With PET-OMAD-S (machine-learned potential), we obtain for Ge$_{2}$SnSiP$_{4}$ (#82) an elastic stiffness constant C$_{11}$ of 117.4 GPa, an elastic stiffness constant C$_{12}$ of 73.61 GPa, an elastic stiffness constant C$_{13}$ of 22.93 GPa, an elastic stiffness constant C$_{33}$ of 50.92 GPa and an elastic stiffness constant C$_{44}$ of 16.35 GPa.